DFT results

cubic perovskite yttrium monoaluminate by GGA-PBEsol -> E_form -3.34 eV atom⁻¹ [expt.: YAlO3 (perovskite, Pnma): formation enthalpy -1813.4 kJ/mol (298 K)]
hafnium zirconate (HfZrO₄) (Cmmm), (001) plane strained biaxially by +1% by SevenNet-l3i5 (machine-learned potential) -> strain energy per atom 2.596 meV atom⁻¹, mean biaxial stress (tension positive) 3.159 GPa